formula; space group; theory; MLIP molecular adsorption energy of H₂S (MLIP-relaxed structures) [eV]
Sc₂Pt₃Si₅(010) slab; Cmc2₁; PET-MAD; -0.57